crystal; symmetry; case; theory; remark; result
Al3O14Si2Sr3V; P321; -; CHGNet 0.3.0+D3(BJ) (machine-learned potential); -; "Voigt–Reuss–Hill shear modulus 40.19 GPa; E_VRH 106.0 GPa; stiffness matrix element C11 135.1 GPa; stiffness matrix element C12 67.03 GPa; stiffness matrix element C13 75.45 GPa; stiffness matrix element C33 188.8 GPa"
K6OSe2; P-3m1; -; HSE06+BSE; -; "binding energy E_b of the lowest-energy direct exciton 0.686 eV; optical gap (lowest bright exciton) 2.020 eV"
B2Ba2CaO6; R-3m; -; WC; -; conduction-band effective mass 0.50 m₀
C3Ti4; R-3m; -; PBEsol; -; bulk elastic modulus 184 GPa
Al2Fe4Pt; R-3m; pressure: 2 GPa; MS-B86bl; -; "N(E) within ~0.2 eV of E_F 0.463 states/eV per atom; DOS spin polarization near E_F -4.29 %; maximum local spin moment 2.371 μ_B"
Cl6Cs2NaSc double perovskite; Fm-3m; -; DD-r2SCANH; -; calculated energy band gap 7.7 eV
Nb4TiC3; P63/mmc; -; MACE-MPA-0 (machine-learned potential); -; "Voigt–Reuss–Hill shear modulus 86.88 GPa; E_VRH 233.6 GPa; stiffness matrix element C11 396.3 GPa; stiffness matrix element C12 200.3 GPa; stiffness matrix element C13 166.4 GPa; stiffness matrix element C33 392.0 GPa"
HfN3Ti2; C2/m; -; PET-OMat-S (machine-learned potential); -; ΔE_f -1.8 eV atom⁻¹
S3SnSr; Pm-3m; pressure: 12 GPa; PBEsol; -; "N(E) within ~0.2 eV of E_F 0.326 states/eV per atom; Voigt–Reuss–Hill shear modulus 43.06 GPa; E_VRH 114.8 GPa; stiffness matrix element C11 230.2 GPa; stiffness matrix element C12 56.03 GPa; stiffness matrix element C44 25.74 GPa"
BaNiP2V; I-4m2; +2% isotropic strain within the (001) plane; LDA; -; "N(E) within ~0.2 eV of E_F 0.518 states/eV per atom; DOS spin polarization near E_F 29.31 %; maximum local spin moment 0.737 μ_B; magnetocrystalline anisotropy energy (positive for an easy axis) 0.009 meV per atom; K_MCA (> 0 for an easy axis) 0.077 MJ/m³; orbital moment m_orb of the most strongly magnetic element -0.009 μ_B"
W3Ni; Pm-3n; -; PET-OMat-S (machine-learned potential); without LO-TO splitting; maximum zone-center phonon frequency (no LO-TO splitting) 266 1/cm
MgZn3S2Te2; R3m; -; PET-MAD-S 1.6 (machine-learned potential); -; "Voigt–Reuss–Hill shear modulus 22.34 GPa; E_VRH 58.74 GPa; stiffness matrix element C11 88.16 GPa; stiffness matrix element C12 34.01 GPa; stiffness matrix element C13 31.01 GPa; stiffness matrix element C33 108.3 GPa"
Co5MoNiTa; P4/mmm; -; r2SCAN-L; -; calculated energy band gap 0.0 eV
Ag2HgSeSiTe3; Cm; -; LDA; -; calculated minimum direct band gap 0.234 eV
Co4NNi4; I4/mmm; -; PBEsol+SOC; -; magnetic moment 0.8 μ_B/atom
Mg4CuGa; I422; at 8 GPa; SCAN; -; N(E) within ~0.2 eV of E_F 0.333 states/eV per atom
CsKP3; Fmmm; -; MS-PBEl; -; calculated energy band gap 1.1 eV
LiTaPtZn; F-43m; -; LDA (VWN); -; conduction-band effective mass 0.32 m₀
C7H4Br2Se; P21/m; -; PBEsol+D3(BJ); -; calculated minimum direct band gap 0.892 eV
CaCu2GeSe4; I-4; -; r2SCAN; -; cell volume per atom 25 Å3/atom
O6SnSrTe; P312; -; HSE06; -; ΔE_f -1.9 eV atom⁻¹
CuF6Zr; P21/c; -; LDA (VWN); doubtful: it includes the strain energy of another functional's geometry; total-energy difference E − E(ordered P-1) 98.89 meV per atom
BiLiO6Sc2; R3; -; r2SCAN+rVV10+SOC; -; cell volume per atom 12 Å3/atom
Ga2GeN; P63/mmc; at 9 GPa; BEEF-vdW; -; N(E) within ~0.2 eV of E_F 0.337 states/eV per atom
B12Nb; Fm-3m; -; PBEsol; -; min. optical phonon freq. at Γ (imag. as negative) 82.83 1/cm
As2La2Ni2SiSn; P4mm; -; PET-OMat-S (machine-learned potential); -; cell volume per atom 22 Å3/atom
C12H12N2Se2; P-1; pressure: 3 GPa; HSE06+D3; -; "lattice parameter a 6.408 angstrom; cell parameter along the b axis 6.974 angstrom; unit-cell parameter c 7.126 angstrom; density 2.197 g/cm³; mean nearest-neighbour (NN) spacing 1.197 angstrom"
CdMg4S2Se3; I-4m2; -; HSE06; -; ΔE_f -1.3 eV atom⁻¹
Rb2AgRhCl6; Fm-3m; -; PBEsol; -; ΔE_f -1.2 eV atom⁻¹
ordered InP0.2As0.8; R-3m; -; PBEsol; -; ΔE_f -0.1 eV atom⁻¹
Cu2ZnVS4; I-4; -; PBEsol; -; ΔE_f -0.6 eV atom⁻¹
CoPd5; P-6m2; -0.8% isotropic strain within the (0001) plane; PBEsol; -; cell volume per atom 14 Å3/atom